Calculated properties

Q: What does revPBE give for CrGa$_{2}$O$_{4}$ (Fd$\bar{3}$m) (remark: not the ground state)?
A: The magnetic moment per atom is 0.0 μB/atom.

Task: estimate the r2SCAN meta-GGA result for CoPt$_{2}$Al (P3m1) (pressure: 10 GPa).
Answer: magnetic moment per atom 0.4 μB/atom

Q: What does r2SCAN meta-GGA give for KNaCrF6 (P63mc)?
A: The magnetic moment per atom is 0.2 μB/atom.

Task: estimate the PBE+U result for AgTl$_{2}$CoF$_{6}$ (C2/m).
Answer: magnetic moment per atom 0.2 μB/atom

Task: estimate the AM05 result for Co$_{4}$FePt$_{3}$ (I4/mmm) (biaxially strained by +3% in the (001) plane).
Answer: magnetic moment per atom 1.4 μB/atom

Task: estimate the PBE+U result for Mn3FeSiO7 (P63).
Answer: magnetic moment per atom 1.6 μB/atom

Q: What does DFT (PBE) give for Hf$_{9}$Mo$_{3}$CrAs (P6$_{3}$/mmc)?
A: The magnetic moment per atom is 0.0 μB/atom.

Task: estimate the DFT (PBEsol) result for ZrMoCoSi$_{2}$ (I$\bar{4}$m2) (biaxially strained by +1% in the (001) plane).
Answer: magnetic moment per atom 0.2 μB/atom

Task: estimate the DFT-LDA result for NaCl-type GdBi (biaxially strained by +0.8% in the (111) plane).
Answer: magnetic moment per atom 3.5 μB/atom

Task: estimate the DFT (PBEsol) result for Cu$_{2}$FeSSe$_{2}$ (P3m1).
Answer: magnetic moment per atom 0.3 μB/atom

Task: estimate the r2SCAN meta-GGA result for V6CoCu (P-6m2).
Answer: magnetic moment per atom 0.6 μB/atom

Task: estimate the r²SCAN+rVV10 result for CsCoCl$_{3}$ (P6$_{3}$/mmc) (moments aligned ferromagnetically).
Answer: magnetic moment per atom 0.6 μB/atom